Computed values

monoclinic HfO2 (P21/c), Hg on Hf's site, net spin 1 μB at charge +1 and 0 μB at charge 0; HISS (remark: such values missed their lab check); relaxation energy (charge +1, from the geometry of charge 0) 0.99 eV; Huang Rhys factor (charge +1, from the geometry of charge 0) 53; effective phonon energy (charge +1, along the +1/0 configuration coordinate) 14 meV; relaxation energy (charge 0, from the geometry of charge +1) 1.42 eV; Huang Rhys factor (charge 0, from the geometry of charge +1) 78; effective phonon energy (charge 0, along the +1/0 configuration coordinate) 15 meV
GaN, V_Ga–V_N, net spin moment: 0 μB for charge 0, 1 μB for charge -1; HISS (remark: a lower electronic state was found; such values missed their lab check); relaxation energy (charge 0, from the geometry of charge -1) 2.62 eV; relaxation energy (charge -1, from the geometry of charge 0) 1.36 eV
beta-Si3N4, Mg_Si–V_N, N site with Si coordination number 3 and average bond distance 1.73 Å, supercell moment 0 μB for charge +1, 1 μB for charge 0; r2SCAN (remark: a lower electronic state was found; one charge is never the lowest (negative U); such values missed their lab check); relaxation energy (charge +1, from the geometry of charge 0) 1.46 eV; Huang Rhys factor (charge +1, from the geometry of charge 0) 46; effective phonon energy (charge +1, along the +1/0 configuration coordinate) 28 meV; relaxation energy (charge 0, from the geometry of charge +1) 2.13 eV; Huang Rhys factor (charge 0, from the geometry of charge +1) 54; effective phonon energy (charge 0, along the +1/0 configuration coordinate) 37 meV
alpha-Al2O3 (R-3c), Cd on Al's site, net spin 2 μB at charge +1 and 1 μB at charge 0; HISS (remark: such values missed their lab check); relaxation energy (charge +1, from the geometry of charge 0) 0.94 eV; Huang Rhys factor (charge +1, from the geometry of charge 0) 20; effective phonon energy (charge +1, along the +1/0 configuration coordinate) 33 meV; relaxation energy (charge 0, from the geometry of charge +1) 1.03 eV; Huang Rhys factor (charge 0, from the geometry of charge +1) 22; effective phonon energy (charge 0, along the +1/0 configuration coordinate) 34 meV
InGaZnO4 (P2/m), vacancy of O, with its cations ordered, on the O site with 3 In + 1 Zn neighbours at a mean 2.12 Å, net spin 0 μB at charge +2 and 1 μB at charge +1, in a metastable form at charge +2; HISS (remark: one charge is never the lowest (negative U); from an extrapolated curve; such values missed their lab check); relaxation energy (charge +1, from the geometry of charge +2) 0.95 eV; Huang Rhys factor (charge +1, from the geometry of charge +2) 37
GaP, technetium-for-gallium substitution, net spin 1 μB at charge +1 and 0 μB at charge 0; r2SCAN (remark: such values missed their lab check); relaxation energy (charge +1, from the geometry of charge 0) 0.08 eV; Huang Rhys factor (charge +1, from the geometry of charge 0) 2.9; effective phonon energy (charge +1, along the +1/0 configuration coordinate) 23 meV; relaxation energy (charge 0, from the geometry of charge +1) 0.08 eV; Huang Rhys factor (charge 0, from the geometry of charge +1) 2.9; effective phonon energy (charge 0, along the +1/0 configuration coordinate) 24 meV
baddeleyite (ZrO2), point defect S_O, O site with Zr coordination number 3 and average bond distance 2.09 Å, supercell moment 0 μB for charge +4, 1 μB for charge +3; HSE06 (remark: it has rearranged away from the named sites; one charge is never the lowest (negative U); such values missed their lab check); relaxation energy (charge +4, from the geometry of charge +3) 2.75 eV; relaxation energy (charge +3, from the geometry of charge +4) 1.66 eV
cubic C (Fd-3m), point defect Mo_C, net spin moment: 0 μB for charge +2, 1 μB for charge +1; DD-r²SCAN (remark: such values missed their lab check); relaxation energy (charge +2, from the geometry of charge +1) 1.07 eV; Huang Rhys factor (charge +2, from the geometry of charge +1) 25; effective phonon energy (charge +2, along the +2/+1 configuration coordinate) 42 meV; relaxation energy (charge +1, from the geometry of charge +2) 0.67 eV; Huang Rhys factor (charge +1, from the geometry of charge +2) 24; effective phonon energy (charge +1, along the +2/+1 configuration coordinate) 27 meV
Si, point defect N_i, total spin moment of 1 μB in the 0 charge state and 0 μB in the -1 charge state, with a metastable structure in the 0 charge state; DD-r²SCAN (remark: such values missed their lab check); relaxation energy (charge 0, from the geometry of charge -1) 0.13 eV; Huang Rhys factor (charge 0, from the geometry of charge -1) 5.5; effective phonon energy (charge 0, along the 0/-1 configuration coordinate) 23 meV; relaxation energy (charge -1, from the geometry of charge 0) 0.13 eV; Huang Rhys factor (charge -1, from the geometry of charge 0) 7.0; effective phonon energy (charge -1, along the 0/-1 configuration coordinate) 19 meV
zinc-blende GaAs (F-43m), Pt on Ga's site, net spin 1 μB at charge 0 and 0 μB at charge -1; DD-r²SCAN (remark: the spin is unsure; a lower electronic state was found; such values missed their lab check); relaxation energy (charge 0, from the geometry of charge -1) 0.18 eV; Huang Rhys factor (charge 0, from the geometry of charge -1) 16; effective phonon energy (charge 0, along the 0/-1 configuration coordinate) 10 meV; relaxation energy (charge -1, from the geometry of charge 0) 0.15 eV; Huang Rhys factor (charge -1, from the geometry of charge 0) 15; effective phonon energy (charge -1, along the 0/-1 configuration coordinate) 9 meV
beta-Ga2O3, point defect Li_Ga, 6-fold O-coordinated Ga site, mean distance 2.00 Å, total magnetic moment 1 μB for q = -1 and 0 μB for q = -2, metastable configuration for q = -1; r2SCAN (remark: such values missed their lab check); relaxation energy (charge -1, from the geometry of charge -2) 0.49 eV; Huang Rhys factor (charge -1, from the geometry of charge -2) 9.6; effective phonon energy (charge -1, along the -1/-2 configuration coordinate) 32 meV; relaxation energy (charge -2, from the geometry of charge -1) 0.59 eV; Huang Rhys factor (charge -2, from the geometry of charge -1) 12; effective phonon energy (charge -2, along the -1/-2 configuration coordinate) 38 meV
alpha-quartz SiO2 (P3221), F on O's site, net spin 0 μB at charge +1 and 1 μB at charge 0; HISS (remark: one charge is never the lowest (negative U); such values missed their lab check); relaxation energy (charge +1, from the geometry of charge 0) 3.42 eV
4H-SiC, point defect Ta_i, net spin moment: 0 μB for charge +3, 1 μB for charge +2; HSE06 (remark: such values missed their lab check); relaxation energy (charge +3, from the geometry of charge +2) 0.42 eV; Huang Rhys factor (charge +3, from the geometry of charge +2) 12; effective phonon energy (charge +3, along the +3/+2 configuration coordinate) 29 meV; relaxation energy (charge +2, from the geometry of charge +3) 0.45 eV; Huang Rhys factor (charge +2, from the geometry of charge +3) 13; effective phonon energy (charge +2, along the +3/+2 configuration coordinate) 29 meV